DFT results

DD-PBE0 on HSE06 geometries gives N replacing O neighboring Zn replacing Al (NO–ZnAl) in alpha-aluminum(III) oxide (charge -1, spin 1/2, about C1 symmetry, nucleus: Al with 5 O at 1.87 to 1.98 Å and 1 N at 1.88 Å, 1.88 Å from the atom with the most spin) a ²⁷Al quadrupolar coupling constant of -6.20 MHz and a Voronoi spin population of the atom of 0.002 electrons. rev-vdW-DF2 predicts that the band of the bend of GeH bonded to Ge and two Si (2 modes per cell) at the reacting site before the step Si-H* + Hf(NEtMe)4 → Si-Hf(NEtMe)3* + HNEtMe on Si0.5Ge0.5(100)-(2×1), with one H on each dimer atom (1.2 nm² cell) (remark: not checked against measurements; one random arrangement of the alloy) has an IR intensity per cell with the field normal to the surface of 0.3 km/mol. rev-vdW-DF2 predicts that Al(C2H5)3(ads) on (Al,Rh)-terminated RhAl(110) with preadsorbed Al (15.8 nm⁻²) (slab cell with a surface area of 1.01 nm²) (remark: the surface itself rearranges) has a Δφ on adsorption of -0.16 eV and a highest harmonic wavenumber of the adsorbate of 2994 cm⁻¹. r2SCAN+rVV10 predicts that a wurtzite GaN (0001) slab model (space group P63mc, 6 cation layers, no substrate) (2×2 periodicity, ion pairs adsorbed at 2 per 35 Å², NH2⁻ on the positive side and H⁺ on the negative side) (remark: not checked against measurements; unsure, as the film's gap is nearly or fully closed in r2SCAN+rVV10; sensitive to the arrangement of H) has a vacuum level (VL) offset of the +P face with respect to the −P face of -3.38 eV. RPBE on rescaled r2SCAN geometries gives a free-standing 0.81 nm diameter [010] nanowire of Ni2Si (Pnma) (18 atoms per repeat, as Ni12Si6, 300 K, current along the wire) (remark: not checked against measurements; partly reconstructed from the ideal cut) a ballistic conductance of 4.31 G₀, an area-normalized ballistic conductance of 0.619 ×10¹⁵ S/m², a bulk-normalized ballistic conductance per area of 0.960 and a σ/σ_bulk (same constant τ) of 0.840. r2SCAN predicts that Ga replacing Al neighboring Ge replacing Al (GaAl–GeAl) in wurtzite aluminium nitride (charge +1, atom: N with 1 Ge at 1.88 Å, 2 Al at 1.91 Å and 1 Ga at 1.98 Å, 1.9 Å from the defect) has a ground-state Bader charge of N of -1.97 e and a Bader charge difference Δq of N (defective minus pristine crystal) of 0.44 e. PBEsol ΔSCF on r2SCAN+rVV10 geometries predicts that an O atom (bonded to H and C, and to Hf of the surface; donating an H bond to O) of intact adsorbed iPrOH on F-terminated monoclinic HfO2(001) (7.6 bridging F/nm²) (adsorption density 0.95 nm⁻²) (remark: not checked against measurements; one of several forms of this termination; the surface is metastable, as it has a lower form) has an O 1s XPS binding-energy shift w.r.t. O bonded to H and C in gas-phase (CH3)2CHOH of 0.29 eV. r2SCAN + Landauer transport predicts that the fcc Ir Σ5(001) twist GB with C solute (interstitial solute, areal density 2.71 nm⁻²) (remark: this method missed its lab check on pure metals' clean boundaries; may not be converged) has an additional specific resistance due to the solute of -0.018 fΩ m², a resistance-area product of 0.586 fΩ m², a mean electron reflection probability of 54.3 % and a conductance per area from the Landauer formula of 0.9262 ×10¹⁵ S/m². PBE0-D3(BJ)//ωB97X-D3(BJ) predicts that the gas-phase ligand exchange Ta((CH3)3CN)(N(CH3)2)3 + SiH(CH3)3 → TaH((CH3)3CN)(N(CH3)2)2 + Si(CH3)3(N(CH3)2) (remark: not checked against measurements) has an activation enthalpy at 298 K relative to the separated reactants on the singlet surface of 41.4 kJ/mol. LDA on r2SCAN+rVV10 geometries predicts that an isolated slab with 8 metal-atom layers built from bulk ferroelectric Pca21 Hf0.5Zr0.5O2 in the (011) orientation (P ∥ c, alternating Hf/Zr planes, unpassivated) (remark: not checked against measurements; includes the effect of the field from its faces' net charge; it may have no barrier to the lower form; only metastable) has a surface excess energy per unit area relative to the parent crystal, averaged over both sides of 1.878 J/m² and an energy with respect to the bulk monoclinic (P21/c) phase of 592.5 meV per cation. DD-RSH-CAM predicts that W replacing Si (WSi) in hafnon (hafnium(IV) silicate) has a shortest W–O bond length, q = -1 of 1.92 Å, a magnitude of the W displacement from its lattice site for defect charge -1 of 0.00 Å, a shortest W–O bond length, q = -4 of 1.87 Å and a magnitude of the W displacement from its lattice site for defect charge -4 of 0.45 Å. PBEsol ΔSCF on r2SCAN geometries gives Zn replacing Cd (ZnCd) in cubic cadmium(II) telluride (charge 0, atom: Te with 1 Zn at 2.68 Å and 3 Cd at 2.85 Å, 2.7 Å from the defect) (remark: such values missed their lab check, which had only other elements) a Te 3d XPS chemical shift relative to the defect-free host of 0.05 eV.